Computed values

According to r²SCAN, an In atom (with a share of the trapped electrons; neighbours O at 2.15, 2.21, 2.22 and 2.33 Å; nearest metal Ga at 2.58 Å; 1.54 Å from the defect) at an O vacancy with one H 3.6 Å away (charge -1; as H on metal; the missing O was bonded to 1 In and 2 Ga; the metals nearest to the vacant site are In at 1.5 Å, Ga at 1.7 Å, In at 2.5 Å, Ga at 3.0 Å and Ga at 3.3 Å) in amorphous indium-gallium oxide (1:2 In:Ga) (remark: such values missed their lab check, which had only other elements; a learned potential made the glass; metals trap two of the electrons, and in HSE06 such forms are almost never as stable as charge +1; the sign means little, as η is near 1) has a quadrupole coupling C_Q of ¹¹⁵In of -290 MHz and a field-gradient asymmetry η of 0.95. According to LAK on r²SCAN geometries, an In atom (bonded to 5 O; 2.62 Å from the defect) at interstitial H (charge +1; as a hydroxyl; nearest metals In at 2.4 Å, Zn at 2.5 Å, Zn at 2.6 Å, In at 2.6 Å and In at 2.6 Å) in amorphous InGaZnO_x (In/Ga/Zn molar ratio 3/1/1) (remark: such values missed their lab check, which had only other elements; a learned potential made the glass) has a quadrupole coupling C_Q of ¹¹⁵In of -273 MHz. According to r²SCAN, an In atom (bonded to 6 O; 3.89 Å from the defect) at interstitial H (charge +1; as a hydroxyl; nearest metals Zn at 2.5 Å, Zn at 2.5 Å, Zn at 2.6 Å, In at 2.7 Å and In at 3.2 Å) in amorphous InGaZnO_x (In/Ga/Zn molar ratio 2/1/3) (remark: such values missed their lab check, which had only other elements; a learned potential made the glass; includes a lasting rearrangement of the glass) has a quadrupole coupling C_Q of ¹¹⁵In of 171 MHz and a field-gradient asymmetry η of 0.61. At the r²SCAN level, an In atom (neighbours O at 2.02, 2.05, 2.06, 2.22 and 2.30 Å; nearest metal Zn at 2.84 Å; 3.43 Å from the defect) at an O vacancy (charge +2; the missing O was bonded to 2 In and 2 Zn; nearest metals In at 2.2 Å, Zn at 2.5 Å, Zn at 2.5 Å, Zn at 2.9 Å and Zn at 3.2 Å) in amorphous In-Ga-Zn oxide (In:Ga:Zn = 5:1:6) (remark: such values missed their lab check, which had only other elements; a learned potential made the glass; includes a lasting rearrangement of the glass) shows a quadrupole coupling C_Q of ¹¹⁵In of 253 MHz and a field-gradient asymmetry η of 0.38. According to HSE06 on r²SCAN geometries, an In atom (bonded to 6 O at 2.05 to 2.32 Å) in amorphous indium-gallium oxide (2:1 In:Ga) (pristine structure from quench run 4) (remark: such values missed their lab check, which had only other elements; a learned potential made the glass) has a quadrupole coupling C_Q of ¹¹⁵In of -205 MHz. At the HSE06 on r²SCAN geometries level, an In atom (bonded to 5 O at 2.10 to 2.23 Å) in amorphous In-Ga oxide (In:Ga = 3:1) (defect-free, quenched sample 7) (remark: such values missed their lab check, which had only other elements; a learned potential made the glass) shows a quadrupole coupling C_Q of ¹¹⁵In of 195 MHz. At the HSE06 on r²SCAN geometries level, an In atom (with a share of the trapped electrons; neighbours O at 2.13, 2.13 and 2.18 Å; nearest metal Ga at 2.65 Å; 3.42 Å from the defect) at interstitial H (charge -1; as a hydroxyl; nearest metals Zn at 2.5 Å, Zn at 2.7 Å, Zn at 2.8 Å, Zn at 2.8 Å and Ga at 3.0 Å) in amorphous InGaZnO_x (In/Ga/Zn molar ratio 1/1/4) (remark: such values missed their lab check, which had only other elements; a learned potential made the glass; metals trap two of the electrons, and in HSE06 such forms are almost never as stable as charge +1) shows a quadrupole coupling C_Q of ¹¹⁵In of -324 MHz and a field-gradient asymmetry η of 0.07. According to LAK on r²SCAN geometries, an In atom (bonded to 5 O; 3.96 Å from the defect) at an O vacancy holding one H (charge -1; as H on metal; the missing O was bonded to 1 In, 1 Ga and 1 Zn; nearest metals Zn at 1.9 Å, Ga at 1.9 Å, In at 2.2 Å, Ga at 3.2 Å and In at 3.7 Å) in amorphous InGaZnO_x (In/Ga/Zn molar ratio 3/2/1) (remark: such values missed their lab check, which had only other elements; a learned potential made the glass; metals trap two of the electrons, and in HSE06 such forms are almost never as stable as charge +1) has a quadrupole coupling C_Q of ¹¹⁵In of -287 MHz. According to HSE06 on r²SCAN geometries, an In atom (bonded to 5 O at 2.03 to 2.31 Å) in amorphous In2O3 (defect-free, quenched sample 6) (remark: such values missed their lab check, which had only other elements; a learned potential made the glass; the sign means little, as η is near 1) has a quadrupole coupling C_Q of ¹¹⁵In of 170 MHz. At the r²SCAN level, an In atom (bonded to 6 O; 3.58 Å from the defect) at an O vacancy (charge 0; the missing O was bonded to 1 In and 2 Ga; nearest metals In at 1.6 Å, Ga at 1.8 Å, Ga at 2.1 Å, In at 2.9 Å and In at 3.6 Å) in amorphous InGaZnO_x (In/Ga/Zn molar ratio 2/3/1) (remark: such values missed their lab check, which had only other elements; a learned potential made the glass; the sign means little, as η is near 1) shows a quadrupole coupling C_Q of ¹¹⁵In of 66 MHz and a field-gradient asymmetry η of 0.95. According to HSE06 on r²SCAN geometries, an In atom (bonded to 6 O at 2.11 to 2.29 Å) in amorphous InGaZnO_x (In/Ga/Zn molar ratio 2/1/1) (pristine structure from quench run 8) (remark: such values missed their lab check, which had only other elements; a learned potential made the glass) has a quadrupole coupling C_Q of ¹¹⁵In of 254 MHz. At the HSE06 on r²SCAN geometries level, an In atom (bonded to 6 O at 2.04 to 2.58 Å) in amorphous In-Ga-Zn oxide (In:Ga:Zn = 1:4:1) (defect-free, quenched sample 7) (remark: such values missed their lab check, which had only other elements; a learned potential made the glass) shows a quadrupole coupling C_Q of ¹¹⁵In of -230 MHz. According to LAK on r²SCAN geometries, an In atom (bonded to 4 O and 1 H; to 5 O without the defect; 1.77 Å from the defect) at an O vacancy with one H 2.7 Å away (charge -1; as H on metal; the missing O was bonded to 1 In and 2 Zn; the metals nearest to the vacant site are Zn at 1.2 Å, Zn at 1.8 Å, In at 2.3 Å, Ga at 2.9 Å and Ga at 2.9 Å) in amorphous InGaZnO4 (a-InGaZnO4) (remark: such values missed their lab check, which had only other elements; a learned potential made the glass; metals trap two of the electrons, and in HSE06 such forms are almost never as stable as charge +1) has a quadrupole coupling C_Q of ¹¹⁵In of -358 MHz. According to r²SCAN, an In atom (bonded to 5 O at 2.04 to 2.23 Å) in amorphous indium-gallium oxide (1:5 In:Ga) (pristine structure from quench run 5) (remark: such values missed their lab check, which had only other elements; a learned potential made the glass) has a quadrupole coupling C_Q of ¹¹⁵In of 316 MHz and a field-gradient asymmetry η of 0.78. According to r²SCAN, an In atom (bonded to 5 O; 2.61 Å from the defect) at interstitial H (charge +1; as a hydroxyl; nearest metals Zn at 2.3 Å, Ga at 2.5 Å, In at 2.6 Å, In at 3.4 Å and In at 3.4 Å) in amorphous InGaZnO_x (In/Ga/Zn molar ratio 4/1/1) (remark: such values missed their lab check, which had only other elements; a learned potential made the glass; includes a lasting rearrangement of the glass; the sign means little, as η is near 1) has a quadrupole coupling C_Q of ¹¹⁵In of -318 MHz and a field-gradient asymmetry η of 0.92. According to HSE06 on r²SCAN geometries, an In atom (bonded to 5 O and 1 H; to 6 O without the defect; 2.11 Å from the defect) at an O vacancy holding one H (charge -1; as H on metal; the missing O was bonded to 2 In, 1 Ga and 1 Zn; nearest metals Ga at 1.8 Å, In at 2.1 Å, In at 2.2 Å, Zn at 2.2 Å and In at 3.5 Å) in amorphous InGaZnO_x (In/Ga/Zn molar ratio 5/1/3) (remark: such values missed their lab check, which had only other elements; a learned potential made the glass; it may ionize in a larger cell; metals trap two of the electrons, and in HSE06 such forms are almost never as stable as charge +1) has a quadrupole coupling C_Q of ¹¹⁵In of 78 MHz. According to r²SCAN, an In atom (bonded to 5 O; 3.69 Å from the defect) at an O vacancy holding one H (charge +1; as H on metal; the missing O was bonded to 3 In and 1 Zn; nearest metals In at 2.3 Å, In at 2.4 Å, In at 2.4 Å, Zn at 2.7 Å and In at 2.9 Å) in amorphous indium-zinc oxide (2:1 In:Zn) (remark: such values missed their lab check, which had only other elements; a learned potential made the glass; the structure isn't a minimum in HSE06; includes a lasting rearrangement of the glass; the sign means little, as η is near 1) has a quadrupole coupling C_Q of ¹¹⁵In of 165 MHz and a field-gradient asymmetry η of 0.99. At the LAK on r²SCAN geometries level, an In atom (bonded to 4 O; to 5 O without the defect; 2.44 Å from the defect) at an O vacancy holding one H (charge +1; as H on metal; the missing O was bonded to 1 In and 2 Zn; nearest metals Zn at 1.8 Å, Zn at 1.9 Å, In at 2.4 Å, In at 3.4 Å and Zn at 3.5 Å) in amorphous indium-zinc oxide (1:1 In:Zn) (remark: such values missed their lab check, which had only other elements; a learned potential made the glass) shows a quadrupole coupling C_Q of ¹¹⁵In of 280 MHz. At the HSE06 on r²SCAN geometries level, an In atom (bonded to 5 O; 3.66 Å from the defect) at interstitial H (charge +1; as a hydroxyl; nearest metals In at 2.5 Å, Ga at 2.5 Å, Ga at 2.7 Å, Ga at 3.1 Å and Ga at 3.1 Å) in amorphous indium-gallium oxide (1:1 In:Ga) (remark: such values missed their lab check, which had only other elements; a learned potential made the glass; includes a lasting rearrangement of the glass) shows a quadrupole coupling C_Q of ¹¹⁵In of 92 MHz. According to HSE06 on r²SCAN geometries, an In atom (bonded to 4 O; to 5 O without the defect; 2.64 Å from the defect) at an O vacancy (charge +2; the missing O was bonded to 2 In and 2 Zn; nearest metals Zn at 2.2 Å, In at 2.5 Å, Zn at 2.6 Å, In at 2.6 Å and Zn at 3.3 Å) in amorphous indium-zinc oxide (1:2 In:Zn) (remark: such values missed their lab check, which had only other elements; a learned potential made the glass) has a quadrupole coupling C_Q of ¹¹⁵In of 173 MHz. According to r²SCAN, an In atom (bonded to 6 O; 2.73 Å from the defect) at two interstitial H from a split H2 (charge 0; as one H on metal and a hydroxyl; the metals nearest to either H are In at 1.9 Å, In at 2.0 Å, In at 2.5 Å, In at 2.6 Å and In at 2.7 Å) in amorphous In-Ga-Zn oxide (In:Ga:Zn = 10:1:1) (remark: such values missed their lab check, which had only other elements; a learned potential made the glass) has a quadrupole coupling C_Q of ¹¹⁵In of 234 MHz and a field-gradient asymmetry η of 0.73. According to HSE06 on r²SCAN geometries, an In atom (bonded to 6 O; 3.50 Å from the defect) at an O vacancy (charge 0; the missing O was bonded to 4 In; nearest metals In at 1.9 Å, In at 2.3 Å, In at 2.5 Å, In at 2.7 Å and Zn at 3.1 Å) in amorphous indium-zinc oxide (5:1 In:Zn) (remark: such values missed their lab check, which had only other elements; a learned potential made the glass; it may ionize in a larger cell) has a quadrupole coupling C_Q of ¹¹⁵In of -98 MHz. According to HSE06 on r²SCAN geometries, an In atom (bonded to 5 O; 3.64 Å from the defect) at an O vacancy holding one H (charge +1; as H on metal; the missing O was bonded to 3 In and 1 Zn; nearest metals In at 2.0 Å, In at 2.3 Å, Zn at 2.6 Å, In at 2.7 Å and In at 3.6 Å) in amorphous indium-zinc oxide (1:3 In:Zn) (remark: such values missed their lab check, which had only other elements; a learned potential made the glass) has a quadrupole coupling C_Q of ¹¹⁵In of 327 MHz. According to r²SCAN, an In atom (bonded to 4 O; 3.48 Å from the defect) at an O vacancy (charge 0; the missing O was bonded to 2 In and 2 Zn; nearest metals In at 1.5 Å, Zn at 2.0 Å, In at 2.5 Å, Zn at 2.5 Å and Zn at 3.3 Å) in amorphous indium-zinc oxide (1:5 In:Zn) (remark: such values missed their lab check, which had only other elements; a learned potential made the glass; includes a lasting rearrangement of the glass) has a quadrupole coupling C_Q of ¹¹⁵In of -112 MHz and a field-gradient asymmetry η of 0.18. At the r²SCAN level, an In atom (bonded to 6 O at 2.09 to 2.36 Å) in amorphous In-Ga-Zn oxide (In:Ga:Zn = 1:2:1) (defect-free, quenched sample 5) (remark: such values missed their lab check, which had only other elements; a learned potential made the glass) shows a quadrupole coupling C_Q of ¹¹⁵In of 238 MHz and a field-gradient asymmetry η of 0.46. According to HSE06 on r²SCAN geometries, an In atom (bonded to 4 O; to 5 O without the defect; 2.30 Å from the defect) at an O vacancy (charge +2; the missing O was bonded to 2 In and 1 Zn; nearest metals In at 2.2 Å, In at 2.3 Å, Zn at 2.5 Å, Zn at 2.9 Å and Ga at 3.5 Å) in amorphous InGaZnO_x (In/Ga/Zn molar ratio 2/1/2) (remark: such values missed their lab check, which had only other elements; a learned potential made the glass) has a quadrupole coupling C_Q of ¹¹⁵In of 267 MHz.